Computed values

scalar-relativistic r²SCAN predicts that a neutral Cu atom interacting with a neutral Ir atom in vacuum (most stable electronic state found within the spin-unrestricted approach) has a number of excess majority-spin electrons at a distance of 0.8 Å of 0.00, a number of excess majority-spin electrons at a distance of 0.9 Å of 0.00, a number of excess majority-spin electrons at a distance of 1 Å of 0.00, a number of excess majority-spin electrons at a distance of 1.1 Å of 0.00, a number of excess majority-spin electrons at a distance of 1.2 Å of 0.00 and a number of excess majority-spin electrons at a distance of 1.3 Å of 0.00.
scalar-relativistic Hartree-Fock gives a neutral Mg atom interacting with a neutral Cs atom in vacuum (most stable electronic state found within the spin-unrestricted approach) (remark: unlike r2SCAN's) a number of excess majority-spin electrons at a distance of 1.3 Å of 3, a number of excess majority-spin electrons at a distance of 1.6 Å of 3, a number of excess majority-spin electrons at a distance of 1.8 Å of 3 and a number of excess majority-spin electrons at a distance of 2 Å of 3.